Calculated properties

pristine am-InGaZnO4 surface, surface O atom (bonded to Ga, Zn and In, and to Ru of the adsorbate; 2.0 Å below the adsorbate-free surface's top heavy atom) beside intact adsorbed RuO4, coverage 0.86 per nm²; r2SCAN+rVV10 (remark: one small patch, and a learned potential made the glass); oxygen–gallium bond length: 1.91 Å; oxygen–zinc bond length: 1.97 Å; oxygen–indium bond length: 2.16 Å; O(surface)-Ru(adsorbate) bond distance: 2.42 Å
methylated amorphous SiO2 with 2.8 × 10¹⁴ Si-CH3/cm² and 1.4 × 10¹⁴ OH/cm² (SiOCH model), reaction OH* + PhCOOH → C7H5O2* + H2O (PhCOOH = benzoic acid), 1.45 nm² cell, gas at 10 Pa; transition-state theory on optB88-vdW//r2SCAN+rVV10 (remark: r2SCAN+rVV10 missed its lab check on sticking probabilities; one patch of a glass that a learned potential made; the slab may have a lower form); k_B T² d ln k/dT for the reaction from the adsorbed state at 250 °C: 1.08 eV; decadic logarithm of the rate coefficient in s⁻¹ for reaction out of the adsorbed state at 250 °C: 2.0; log10(k_rev/s⁻¹) at 250 °C: 3.5; log10 of the fraction of impinging molecules that react at 250 °C: -6.8